DFT results

We ran DFT-r2SCAN on the (20-1) surface plane of magnesium niobium oxide Mg3Nb2O8 (space group C2/m) (top layer O, then Nb, from the bulk band edges) and found that its ionization potential is 9.10 eV.
We ran DFT-r2SCAN on the (21-34) surface plane of zirconium niobium oxide ZrNb3O6 (space group R-3) (top layer ZrNb3O6, then ZrNb3O6, from the bulk band edges) and found that its electron affinity is 2.79 eV.